First-principles data

[hybrid DFT (HSE06)] FePtPd₆Ni₈ [Cmmm, #65] (remark: doubtful: it includes the strain energy of another functional's geometry): enthalpy of mixing ΔH_mix from the I4/mmm end members PtPd₃Ni₄ and FePd₃Ni₄ = -35.79 meV atom⁻¹
[DFT (r2SCAN)] Ti₆Al₃C₂N [P6₃22, #182]: mass per unit volume = 4.131 g/cm³, ⟨d_NN⟩ = 2.280 angstrom, lattice parameter a = 5.265 angstrom, c-axis lattice parameter = 13.61 angstrom, mean interatomic distance between nitrogen and its 6 nearest neighbouring atoms = 2.086 angstrom, mean interatomic distance between carbon and its 6 nearest neighbouring atoms = 2.102 angstrom